DFT results

Formula	Case	Functional	Result
homogeneous gas-phase protolytic reaction between W(NH2)2F4 and NH3 producing W(NH2)3F3 and HF	-	ωB97X-D3(BJ)	length of the reacting W–F bond in the first reactant 1.88 Å; Mayer bond order (MBO) of the reactive W–F bond in the first reactant 0.96; first reactant's Hirshfeld charge on tungsten 0.86 e; r(H-N) for the reacting bond of reactant 2 1.01 Å; H–N Mayer bond order in the second reactant (reacting bond) 1.00
the transition state of the gas-phase protolysis WH2(O)F2 + H2 → WH3(O)F + HF	singlet path	ωB97X-V	d(W–F) of the breaking bond 2.17 Å; Mayer bond order of the breaking W–F bond 0.42; scissile H–H bond length 1.03 Å; Mayer bond order of the scissile H–H bond 0.37; forming W–H bond length 1.84 Å; Mayer bond order of the forming W-H bond 0.56
the gas-phase ligand exchange WH(O)F3 + BH3 → WH2(O)F2 + BH2F	-	ωB97X-D3(BJ)	length of the reacting W–F bond in the first reactant 1.85 Å; Mayer bond order (MBO) of the reactive W–F bond in the first reactant 1.03; first reactant's Hirshfeld charge on tungsten 0.90 e; r(B-H) for the reacting bond of reactant 2 1.20 Å; B–H Mayer bond order in the second reactant (reacting bond) 0.98; charge on the boron centre in the second reactant by Hirshfeld partitioning 0.18 e
TS for the abstraction WOF4 + GeH3 → WOF3 + GeH3F in the gas phase	on the S = 1/2 spin surface	ωB97X-D3(BJ)	d(W–F) of the breaking bond 1.89 Å; Mayer bond order of the breaking W–F bond 0.85; forming Ge–F bond length 2.63 Å; Mayer bond order of the forming Ge-F bond 0.10